First-principles data

4H-carborundum, C_Si–C_i complex, 4H polytype, charge -1, spin 1/2, on the quasi-cubic site of Si, about Cs symmetry, nucleus: C with 4 Si at 1.86 to 1.89 Å, 4.29 Å from the atom with the most spin, mean of 2 alike | PBEsol on HSE06 geometries | isotropic ¹³C hyperfine coupling constant: 11.2 MHz | dipolar ¹³C hyperfine coupling constant T (A∥ = a_iso + 2T): 1.09 MHz | ∫(ρ↑ − ρ↓) dV over the atom's Voronoi cell: 0.011 electrons
cubic carbon (#227), Pt_C center, charge -2, spin 1, about C3v symmetry, nucleus: C with 4 C at 1.54 to 1.56 Å, 2.98 Å from the atom with the most spin, mean of 3 alike | HSE06 hybrid DFT (remark: the ground state is unsure) | isotropic ¹³C hyperfine coupling constant: 6.10 MHz | dipolar ¹³C hyperfine coupling constant T (A∥ = a_iso + 2T): -0.48 MHz | ∫(ρ↑ − ρ↓) dV over the atom's Voronoi cell: 0.017 electrons | s-projected spin magnetization within the atom's PAW sphere: 0.002 electrons | p-projected spin magnetization within the atom's PAW sphere: 0.008 electrons